Computed values

According to DFT-PBEsol, a (10-10)-oriented surface of Pb2CGe (P63mc) (7.1 Å film) has an electronic density of states near the Fermi level (within about 0.2 eV) of 0.493 states/eV per atom. According to DFT-PBEsol, a (100)-oriented surface of delta-Ni3Sb (4.2 Å film) (remark: doubtful) has an electronic density of states near the Fermi level (within about 0.2 eV) of 1.047 states/eV per atom. At the rev-vdW-DF2 level, the (100) surface of WCrSi4 (C2/m) (11.5 Å film) (remark: doubtful) shows an electronic density of states near the Fermi level (within about 0.2 eV) of 0.543 states/eV per atom. At the DFT-PBEsol level, the (100) surface of W4Mo (C2/m) (6.4 Å film) shows an electronic density of states near the Fermi level (within about 0.2 eV) of 1.008 states/eV per atom. According to DFT-PBEsol, the (110) surface of TiNb (I41/amd) (9.1 Å film) has an electronic density of states near the Fermi level (within about 0.2 eV) of 1.567 states/eV per atom. At the rev-vdW-DF2 level, a (11-20) film of HfWC (about 8 Å thick, with Nb for the outermost Hf) shows an electronic density of states near the Fermi level (within about 0.2 eV) of 0.602 states/eV per atom. According to PBEsol+D3, a (110)-oriented surface of SnP (I4mm) (13.5 Å film) (remark: doubtful) has an electronic density of states near the Fermi level (within about 0.2 eV) of 0.413 states/eV per atom. According to AM05, a (111) film of Au (about 12 Å thick, with Cu for the outermost Au) has an electronic density of states near the Fermi level (within about 0.2 eV) of 0.308 states/eV per atom. At the DFT (LDA) level, alpha-Ti2O3 (remark: doubtful) shows an electronic density of states near the Fermi level (within about 0.2 eV) of 0.435 states/eV per atom. According to DFT-PBEsol, C1b MnPtSb has an electronic density of states near the Fermi level (within about 0.2 eV) of 0.263 states/eV per atom, an average band velocity magnitude at E_F of 7.795 10⁵ m/s, a near-E_F spin polarization of 84.74 % and a largest local spin magnetic moment μ_spin of 3.796 μB. Experimentally, MnPtSb (F-43m) has an ordered moment of 4.02 μB (half-Heusler, for Mn, spin moment only, XMCD sum rules). According to PW91, CaBe2Ge2 (P4/nmm) has an electronic density of states near the Fermi level (within about 0.2 eV) of 0.139 states/eV per atom. At the DFT-PBE level, a (010) film of AuCuSn2 (about 11 Å thick ({0001} on the underlying hexagonal axes), with Pb for the outermost Sn) shows an electronic density of states near the Fermi level (within about 0.2 eV) of 0.543 states/eV per atom. At the DFT-PBE level, a (10-11) film of Zr (about 10 Å thick, with Y for the outermost Zr) shows an electronic density of states near the Fermi level (within about 0.2 eV) of 1.341 states/eV per atom. At the DFT-PBEsol level, a (10-11)-oriented surface of Ca2P (R-3m) (10.6 Å film) shows an electronic density of states near the Fermi level (within about 0.2 eV) of 0.554 states/eV per atom. According to DFT-PBEsol, a (100) film of Fe4Ni (about 12 Å thick ({211} on the underlying cubic axes), with Ru for the outermost Fe) has an electronic density of states near the Fermi level (within about 0.2 eV) of 1.410 states/eV per atom, a near-E_F spin polarization of -1.01 % and a largest local spin magnetic moment μ_spin of 2.408 μB. According to DFT-PBEsol, a (110)-oriented surface of Ag2CoSn (F-43m) (4.5 Å film) has an electronic density of states near the Fermi level (within about 0.2 eV) of 1.080 states/eV per atom, a near-E_F spin polarization of -45.25 % and a largest local spin magnetic moment μ_spin of 1.091 μB. According to DFT-PBE, a (10-10) film of NaHg2 (about 14 Å thick) has an electronic density of states near the Fermi level (within about 0.2 eV) of 0.391 states/eV per atom. According to DFT-PBE, a (001)-oriented surface of rocksalt HfN (4.5 Å film) has an electronic density of states near the Fermi level (within about 0.2 eV) of 0.480 states/eV per atom. At the DFT-PBE level, a (100)-oriented surface of PdNiGe2 (Pmn21) (5.3 Å film) shows an electronic density of states near the Fermi level (within about 0.2 eV) of 0.445 states/eV per atom. At the DFT-PBE level, a (110)-oriented surface of Sc2CN (P4/mmm) (11.5 Å film) shows an electronic density of states near the Fermi level (within about 0.2 eV) of 0.518 states/eV per atom. According to vdW-DF-cx, a sheet of SnCuO2 (P4mm) (4 layers) (remark: doubtful) has an electronic density of states near the Fermi level (within about 0.2 eV) of 0.475 states/eV per atom. According to DFT (r2SCAN), PtCu3 (P2/m) has an electronic density of states near the Fermi level (within about 0.2 eV) of 0.324 states/eV per atom. At the DFT-PBE level, a (010)-oriented surface of Ta3CN2 (Imm2) (9.0 Å film) shows an electronic density of states near the Fermi level (within about 0.2 eV) of 0.502 states/eV per atom. At the DFT (r2SCAN) level, a (11-20)-oriented surface of MoRu (P-6m2) (5.5 Å film) shows an electronic density of states near the Fermi level (within about 0.2 eV) of 1.028 states/eV per atom. At the DFT (LDA) level, a (110)-oriented surface of CoPd2Ni (Pmmm) (4.3 Å film) shows an electronic density of states near the Fermi level (within about 0.2 eV) of 1.455 states/eV per atom, a near-E_F spin polarization of -75.93 % and a largest local spin magnetic moment μ_spin of 1.922 μB. According to DFT (r2SCAN), Co2PtSi6 (P-3m1) (remark: doubtful) has an electronic density of states near the Fermi level (within about 0.2 eV) of 0.241 states/eV per atom. At the WC level, a (111)-oriented surface of fluorite-type Al2Cu (Fm-3m) (13.2 Å film) shows an electronic density of states near the Fermi level (within about 0.2 eV) of 0.401 states/eV per atom. According to DFT-PBE, a (001) film of TiSi2 (about 8 Å thick) has an electronic density of states near the Fermi level (within about 0.2 eV) of 0.778 states/eV per atom. At the PBE+D3(BJ) level, a sheet of Mn2FeO6 (Cmce) (2 layers) (remark: not the ground state) shows an electronic density of states near the Fermi level (within about 0.2 eV) of 0.545 states/eV per atom, a near-E_F spin polarization of -99.98 % and a largest local spin magnetic moment μ_spin of 2.782 μB. At the DFT (LDA) level, a (001)-oriented surface of PdNiSi2 (P21/m) (11.7 Å film) (remark: doubtful: the k-mesh, or the interpolation on it, may be too coarse) shows an electronic density of states near the Fermi level (within about 0.2 eV) of 0.406 states/eV per atom. According to DFT-PBE, a sheet of MoReS4 (Cm) (1 layer) has an electronic density of states near the Fermi level (within about 0.2 eV) of 0.510 states/eV per atom. At the optB86b-vdW level, a (110)-oriented surface of B2 NiAl (Pm-3m) (12.1 Å film) shows an electronic density of states near the Fermi level (within about 0.2 eV) of 0.470 states/eV per atom.